[r²SCAN] Lu2CuSi3 (space group Imm2): net spin moment = 0.00 μ_B/atom